Simulation summary

We ran r2SCAN+rVV10 on a neutral V_Al center (next to 5 Al, 8 Fe and 1 Ta) in TaFe4Al3 in P4/mmm, tetragonal (32-atom supercell) (remark: doubtful) and found that its total spin moment m_s of the cell is 24.07 μB.
When a neutral V_Cs center (site 1 of 2) in CsC in P31m, trigonal (36-atom supercell) is calculated with LDA (remark: doubtful: the moment doesn't fit the electron count, so bands are partly filled on this k-mesh), the total spin moment m_s of the cell is 0.502 μB and the largest on-site spin moment is 0.057 μB.
We ran PBEsol on a neutral V_Ga center (next to 1 Ga and 3 P) in Ga3P2As in C2/m, monoclinic (36-atom supercell) (remark: doubtful) and found that its total spin moment m_s of the cell is 0.317 μB and its largest on-site spin moment is 0.043 μB.
When a Fe_Ta center in double perovskite Sr2AlTaO6 in Fm-3m, cubic (1 out of 4) is calculated with r²SCAN, the total spin moment m_s of the cell is 3 μB and the largest on-site spin moment is 2.474 μB.
We ran r²SCAN on a C_P center (8-fold site) in Sr3Cd2P4 in C2/m, monoclinic (1 out of 16) and found that its total spin moment m_s of the cell is 1 μB and its largest on-site spin moment is 0.284 μB.
We ran PBEsol on a Sb_Te center (5-fold site) in CsRbTe3 in Cc, monoclinic (1 out of 18) and found that its total spin moment m_s of the cell is 1 μB and its largest on-site spin moment is 0.248 μB.
We ran rVV10 on a neutral H interstitial in AlSCl in P21/m (48-atom cell) and found that its total spin moment m_s of the cell is 1 μB and its largest on-site spin moment is 0.250 μB.
When a Te_Br center in Cs2HfBrI5 in I4mm, tetragonal (1 out of 4) is calculated with r²SCAN, the total spin moment m_s of the cell is 1 μB and the largest on-site spin moment is 0.467 μB.
We ran PBEsol on a Mn_Cu center in Cu2CdGeS3Te in Cm, monoclinic (1 out of 8) (remark: doubtful: the moment doesn't fit the electron count, so bands are partly filled on this k-mesh) and found that its total spin moment m_s of the cell is 4.148 μB and its largest on-site spin moment is 3.627 μB.
When a Mn_Ta center in TaP in I4_1md, tetragonal (dopant: Mn, 25%) is calculated with LAK (remark: doubtful: the moment doesn't fit the electron count, so bands are partly filled on this k-mesh), the total spin moment m_s of the cell is 2.582 μB and the largest on-site spin moment is 3.590 μB.
We ran PBEsol on Sb substituting for Zr (site 2 of 2) in Mg2Zr3O8 in C2/m (1 in 6) (remark: doubtful) and found that its total spin moment m_s of the cell is 0.463 μB and its largest on-site spin moment is 0.084 μB.
We ran r2SCAN+D3(BJ) on Sb substituting for Mo (site 1 of 2) in BaMo6Te6 in P-6 (1 in 12) and found that its total spin moment m_s of the cell is 0.993 μB and its largest on-site spin moment is 0.165 μB.
We ran rVV10 on a neutral H interstitial in Pb2Bi2S3Po2 in P-3m1 (36-atom cell) (remark: doubtful: the cell's symmetry or starting geometry may have kept it from a lower structure) and found that its total spin moment m_s of the cell is 1 μB and its largest on-site spin moment is 0.501 μB.
We ran PBEsol+SOC on Er substituting for Ti in tetragonal PbTiO3 in P4mm (1 in 8) (remark: doubtful) and found that its total spin moment m_s of the cell is 3.632 μB, its largest on-site spin moment is 2.881 μB and its maximum magnitude of the site-projected orbital moment is 3.796 μB.
We ran mBEEF on a vanadium-for-silicon substitution in tetragonal SiS2 in I-42d, tetragonal (1 out of 8) and found that its total spin moment m_s of the cell is 1 μB and its largest on-site spin moment is 1.225 μB.
We ran LDA on a Sb_Se center (site 1 of 3) in PdSe6Cl2 in P2_1/c, monoclinic (1 out of 24) and found that its total spin moment m_s of the cell is 1 μB and its largest on-site spin moment is 0.562 μB.
When a Bi_Si center in CrFeSi in F-43m, cubic (1 out of 16) is calculated with vdW-DF-cx (remark: doubtful: the moment doesn't fit the electron count, so bands are partly filled on this k-mesh), the total spin moment m_s of the cell is 0.629 μB and the largest on-site spin moment is 0.071 μB.
When a Fe_Mn center in Cs2LiMnO4 in Cmc2_1, orthorhombic (1 out of 4) is calculated with PBEsol, the total spin moment m_s of the cell is 9 μB and the largest on-site spin moment is 2.003 μB.
We ran r2SCAN+D3(BJ) on a neutral V_Cl center in ZrSHCl in R3m, rhombohedral (28-atom supercell) and found that its total spin moment m_s of the cell is 0.999 μB and its largest on-site spin moment is 0.138 μB.
We ran r2SCAN+D3(BJ) on a P_Te center in ordered In0.5Ga0.5S0.5Te0.5 in P-6m2, hexagonal (1 out of 8) (remark: doubtful) and found that its total spin moment m_s of the cell is 0.107 μB and its largest on-site spin moment is 0.018 μB.
We ran mBEEF on a neutral V_Fr center in FrPbCO3F in P-6m2, hexagonal (28-atom supercell) and found that its total spin moment m_s of the cell is 0.999 μB and its largest on-site spin moment is 0.141 μB.
We ran PBEsol on a neutral V_Zn center (site 1 of 4) in ordered Mg0.5Zn0.5S0.625Se0.375 in P3m1, trigonal (48-atom supercell) (remark: doubtful) and found that its total spin moment m_s of the cell is 0.221 μB and its largest on-site spin moment is 0.118 μB.
When As substituting for O (site 3 of 3) in BaHfP2O8 in C2/m (1 in 32) is calculated with r²SCAN, the total spin moment m_s of the cell is 1 μB and the largest on-site spin moment is 0.359 μB.
We ran PBEsol on a Si_Al center in orthorhombic GdAlO3 (1 out of 8) and found that its total spin moment m_s of the cell is 55 μB and its largest on-site spin moment is 6.759 μB.
When a Sb_Sn center (site 3 of 3) in ScMn6Sn6 in P6/mmm, hexagonal (1 out of 18) is calculated with BEEF-vdW (remark: doubtful), the total spin moment m_s of the cell is 37.29 μB.
When Ti substituting for Sc in Sc2Mn2O7 in Fd-3m (1 in 8) is calculated with r2SCAN+rVV10 (remark: doubtful: the cell isn't fully relaxed), the total spin moment m_s of the cell is 25 μB and the largest on-site spin moment is 2.849 μB.
When Ni substituting for In in a sheet of InGaTe2 (1 in 9) is calculated with PBEsol (remark: doubtful: the moment doesn't fit the electron count, so bands are partly filled on this k-mesh), the total spin moment m_s of the cell is 1.476 μB and the largest on-site spin moment is 0.600 μB.
When a neutral V_As center (site 5 of 5) in ordered InP0.375As0.625 in R3m, rhombohedral (48-atom supercell) is calculated with PBEsol (remark: doubtful), the total spin moment m_s of the cell is 0.332 μB and the largest on-site spin moment is 0.035 μB.
We ran r²SCAN on a neutral V_Si center (site 5 of 6) in GeSi5 in R3, rhombohedral (48-atom supercell) (remark: doubtful) and found that its total spin moment m_s of the cell is 0.248 μB and its largest on-site spin moment is 0.017 μB.
We ran r²SCAN on a neutral V_Na center (site 1 of 2) in Na2ZnO2 in P2_1/c, monoclinic (40-atom supercell) and found that its total spin moment m_s of the cell is 0.921 μB and its largest on-site spin moment is 0.164 μB.
We ran PBEsol on a N_O center (site 2 of 3) in KLaTi2O6 in Imm2, orthorhombic (1 out of 24) and found that its total spin moment m_s of the cell is 1 μB and its largest on-site spin moment is 0.587 μB.
When H substituting for O (site 1 of 3) in Bi2SO6 in C2/c (2.78% H) is calculated with ωB97X, the total spin moment m_s of the cell is 1 μB and the largest on-site spin moment is 0.440 μB.